Calculated properties

At the r2SCAN+rVV10 level, carbon-doped ZrO2, monoclinic P21/c polymorph, 3.12% cation-site doping (zero stress, one Zr31CO64 special quasirandom structure (SQS)) shows an average Born effective charge of C of 2.67 e, an average Born effective charge of Zr of 5.27 e and an average Born effective charge of O of -2.60 e.